Calculated properties

Calculations on SiC (space group P63mc) (4H polytype, in hydrostatic tension) with RPBE yield a hydrostatic stress σh (tension positive) at 12% average linear strain of 34.4 GPa, a hydrostatic stress σh (tension positive) at 14% average linear strain of 35.2 GPa, a hydrostatic stress σh (tension positive) at 16% average linear strain of 35.3 GPa and a hydrostatic stress σh (tension positive) at 18% average linear strain of 34.9 GPa.

With r2SCAN + T-matrix and Boltzmann transport, we obtain for an O_C center in cubic diamond (carbon) (charge state 0, 2 unpaired spins, defect concentration 1e20 cm⁻³) (remark: this method missed its lab check; leaves out scattering by the defect's spin or reorientation) an average rate of phonon scattering by defects at 4 THz of 0.28 ns⁻¹, an average rate of phonon scattering by defects at 6 THz of 1.7 ns⁻¹, an average rate of phonon scattering by defects at 8 THz of 6.9 ns⁻¹, an average rate of phonon scattering by defects at 12 THz of 130 ns⁻¹, an average rate of phonon scattering by defects at 16 THz of 150 ns⁻¹ and an average rate of phonon scattering by defects at 24 THz of 110 ns⁻¹.

With r2SCAN ΔSCF on r2SCAN+rVV10 geometries, we obtain for a Zr atom (bonded to 4 Cl, and to N of the surface) of intact adsorbed ZrCl4 on (0001) face of beta-Si3N4 bearing 6.0 NH2 and 6.0 NH species per square nanometre (0.67 nm⁻² coverage) (remark: not checked against measurements; less sure, as electrons probably drifted into a level that the hole pulls down; less sure for a transition metal in a compound) a Zr 3d5/2 core-level shift with respect to Zr bound to 4 Cl atoms in gaseous ZrCl4 of -2.66 eV and an electronic relaxation part of the zirconium 3d5/2 XPS shift, referenced to Zr attached to 4 Cl in ZrCl4 vapour of -1.26 eV.

Calculations on the reaction N-H* + HfCl4 → N-HfCl3* + HCl on θ-TaN(0001), with a full layer of NH in the places of the next N (slab cell with a surface area of 0.89 nm²) with r2SCAN+rVV10 (remark: this method missed its lab check on barriers; its electronic state is in doubt) yield a surface reaction barrier starting from the adsorbed state of 0.44 eV and a ΔE‡ relative to the separated reactants of -1.09 eV.

Calculations on a free-standing 0.86 nm diameter [100] nanowire of NiSi2 (space group Fm-3m) (24 atoms per repeat, as Ni8Si16) with r2SCAN (remark: magnetic here, unlike the bulk, perhaps spuriously; another spin state competes) yield a highest atom-resolved magnetic moment of 0.03 Bohr magnetons, an algebraically smallest magnetic moment on any atom (largest moment defined as positive) of 0.00 Bohr magnetons and a signed sum of atomic magnetic moments in the 24-atom cell of 0.22 Bohr magnetons.

With r2SCAN+rVV10 with HSE06 band edges, we obtain for an Y_Sn center in tetragonal tin monoxide (remark: a further charge may be stable; this method missed its lab check) a most positive stable charge state of 1 e and a lowest thermodynamically stable charge state of 0.00 e.

Calculations on the F_i-Mg_Zn complex in monoclinic InGaZnO4 (IGZO) (space group P2/m) (Ga and Zn ordered in rows, charge 0, spin 1/2, about C1 symmetry, nucleus: Ga with 4 O at 1.81 to 1.86 Å, 1.81 Å from the atom with the most spin) with DD-PBE0 on HSE06 geometries (remark: a lower, rearranged state exists) yield a CQ(⁶⁹Ga) of -12.2 MHz and a spin density integrated over the atom's Voronoi cell of -0.009 electrons.

With HISS, we obtain for near-interface V_O, monoclinic HfO2(001) on amorphous SiO2 (at a depth of 0.6 Å in amorphous SiO2 from interface 2, with 1 Hf and 1 Si nearest neighbors) (remark: one site in one model; the same calculation in HSE06 missed its lab check) a U_eff (q = 0) of 2.24 eV and a U_eff (q = -1) of 0.59 eV.